Computed values

Pt4Si7 (Fd-3m, no. 227) by DFT-PBEsol -> bulk modulus 161 GPa
Pt3Ni5 (P3m1, no. 156) by DFT-PBEsol -> bulk modulus 247 GPa
HfCs2O3 (Cmcm, no. 63) by r2SCAN+rVV10 -> bulk modulus 35 GPa
Os5Ti4Ge (P21/m, no. 11) by DFT-r2SCAN -> bulk modulus 268 GPa
GaO (Aea2) by DFT-r2SCAN -> bulk modulus 101 GPa
Fe3Ba3N5 (P-1, no. 2) by DFT-r2SCAN -> bulk modulus 76 GPa
Sc2TeSe2 (R-3m) by r2SCAN+rVV10 -> bulk modulus 35 GPa
ZrSc7As8 (Fm-3m, no. 225) by DFT-r2SCAN -> bulk modulus 97 GPa
Tc2NiO8 (P213, no. 198) by r2SCAN+U -> bulk modulus 48 GPa
NbYBa2O6 (Fm-3m, no. 225) by DFT-r2SCAN -> bulk modulus 148 GPa
Ba4KCsO5 (P2/m, no. 10) by r2SCAN+rVV10 -> bulk modulus 33 GPa
NiTa2S6 (Cmc21, no. 36) by r2SCAN+rVV10 -> bulk modulus 45 GPa
ThSc2KTe2 (P4/mmm, no. 123) by DFT-r2SCAN -> bulk modulus 42 GPa
BiO5As (C2/c, no. 15) by r2SCAN+rVV10 -> bulk modulus 62 GPa
ZrP (Fm-3m) by DFT-r2SCAN -> bulk modulus 142 GPa
WZr2C3 (P63/mmc, no. 194) by DFT-r2SCAN -> bulk modulus 282 GPa
Ti2Hg2O (P-3m1) by DFT-r2SCAN -> bulk modulus 117 GPa
KBa2Y(CN2)4 (P422) by DFT-r2SCAN -> bulk modulus 69 GPa
V3ZnO8 (C2/c, no. 15) by r2SCAN+U -> bulk modulus 118 GPa
Li2CdSnSe4 (I-42m) by r2SCAN+rVV10 -> bulk modulus 37 GPa
Pb2Zr5B8 (P-6m2, no. 187) by DFT-r2SCAN -> bulk modulus 116 GPa
Ti8MgO6 (P2/m, no. 10) by DFT-r2SCAN -> bulk modulus 165 GPa
ZrRh3Au2 (P-3m1) by DFT-r2SCAN -> bulk modulus 190 GPa
Zn3Na4S5 (Pnma, no. 62) by DFT-r2SCAN -> bulk modulus 46 GPa
TiYLaLiO5Cl (P4/nmm, no. 129) by r2SCAN+rVV10 -> bulk modulus 103 GPa
CoTh (Cmcm, no. 63) by r2SCAN+rVV10 -> bulk modulus 109 GPa
Sc3TaC2 (R-3m) by DFT-r2SCAN -> bulk modulus 112 GPa
BiAu2Th5 (I4/mcm, no. 140) by r2SCAN+rVV10 -> bulk modulus 87 GPa
ScGe4Te2 (R-3m) by DFT-r2SCAN -> bulk modulus 51 GPa
GaNi12B5 (Immm, no. 71) by DFT-r2SCAN -> bulk modulus 237 GPa
AlFe3Mn2B4 (Pmmm, no. 47) by DFT-r2SCAN -> bulk modulus 224 GPa
FeCoB2 (Pmc21) by DFT-r2SCAN -> bulk modulus 278 GPa